{"compound": "intermetallic Rh4Co", "space_group": "I4/m, tetragonal", "system": "(110) slab, 8.3 Å thin film", "method": "HSE06 hybrid DFT", "remark": "doubtful: it includes the strain energy of another functional's geometry", "surface energy [J/m²]": 2.24}
{"compound": "intermetallic Au8AgZn6", "space_group": "R-3, rhombohedral", "system": "(10-11) slab, 11.9 Å thin film", "method": "DFT (PBEsol)", "remark": "doubtful: the cells may differ in a second way, such as a distortion that only some of them made, so their differences needn't come from the stated change", "surface energy [J/m²]": 0.68}
{"compound": "calcium scandium selenide CaScSe2", "space_group": "R-3m, rhombohedral", "system": "(11-20) slab, 3.9 Å thin film", "method": "DFT (PBEsol)", "surface energy [J/m²]": 0.82}
{"compound": "Y2SnC", "space_group": "R-3m", "system": "(11-20) surface, 3.6 Å film", "method": "DFT (PBEsol)", "surface energy [J/m²]": 1.13}
{"compound": "CaSn2Bi2", "space_group": "R-3m", "system": "(10-11) surface, 11.6 Å film", "method": "SOGGA", "remark": "doubtful: it includes the strain energy of another functional's geometry", "surface energy [J/m²]": 0.79}
{"compound": "Cd2HgS2Se", "space_group": "Cmc21, orthorhombic", "system": "(100) slab, 18.9 Å thin film", "method": "DFT-LDA", "remark": "doubtful: it includes the strain energy of another functional's geometry", "surface energy [J/m²]": 0.45}
{"compound": "ZrIrAs", "space_group": "P-6m2", "system": "(11-20) surface, 10.8 Å film", "method": "r2SCAN meta-GGA", "surface energy [J/m²]": 1.75}
{"compound": "zeta-V4C3", "system": "(10-11) slab, 12.5 Å thin film", "method": "PET-OMat-S (machine-learned potential)", "surface energy [J/m²]": 3.27}
{"compound": "platinum gallium silicide Pt2GaSi", "space_group": "P21/m, monoclinic", "system": "(001) slab, 6.2 Å thin film", "method": "PET-MAD-S 1.6 (machine-learned potential)", "surface energy [J/m²]": 1.27}
{"compound": "scandium hafnium nitride Sc4HfN5", "space_group": "Immm, orthorhombic", "system": "(010) slab, 4.5 Å thin film", "method": "DFT (PBEsol)", "surface energy [J/m²]": 1.52}
{"compound": "intermetallic FeCo3Pd2", "space_group": "P3m1, trigonal", "system": "(11-20) slab, 6.5 Å thin film", "method": "HSEsol", "remark": "doubtful: it includes the strain energy of another functional's geometry", "surface energy [J/m²]": 1.84}
{"compound": "Ti8Zn", "space_group": "I4/mmm", "system": "(110) surface, 12.2 Å film", "method": "DFT (PBEsol)", "surface energy [J/m²]": 2.08}